DFT results

Within RPBE//r2SCAN+rVV10, the reaction I(g) → I(surface) on Ir(111) + 3.9 I/nm² (adsorbed on the bare surface) (surface area of 0.76 nm² per cell) (remark: r2SCAN+rVV10 missed its lab check) is found to have an average reaction energy from zero to this coverage of -2.20 eV.